Computed values

formula, system, method, remark, "Hf 4f7/2 binding energy (referenced to the vacuum level of the adsorbate-free surface, calibrated to one measured line) [eV]"
"(001) facet of monoclinic-phase HfO2, fluorinated to 7.6 bridging F per nm²", "surface Hf atom (bonded to 4 O and 2 F, and to O of the adsorbate; 1.0 Å below the adsorbate-free surface's top heavy atom; one of 2 alike) beside reacted Si(OEt)4 (split into C6H15O3Si (on Hf and O) and C2H5O (on Hf)), at a coverage of 0.95/nm²", HSE06 ΔSCF on r2SCAN+rVV10 geometries, "its lab check passed, but had no case like this; one of several forms of this termination; the surface is metastable, as it has a lower form; its calibration, in a metal, may not carry over; other products may be lower; less sure for a transition metal in a compound", 22.82